Calculated properties

When a single aluminum atom on the (110) face of silver is calculated with transition-state theory on r²SCAN+rVV10 (remark: this method missed its lab check on barriers), the rate per path of hopping in the second easiest direction (25 °C) is 0.00029 s⁻¹, the rate per path of hopping in the second easiest direction (100 °C) is 0.51 s⁻¹, the rate per path of hopping in the second easiest direction (250 °C) is 2600 s⁻¹ and the rate per path of hopping in the second easiest direction (400 °C) is 290000 s⁻¹.